Calculated properties

Compound  Space group  Method  Theoretical energy gap [eV]
Cs₂AuBi intermetallic  Cmcm  TASK  1.91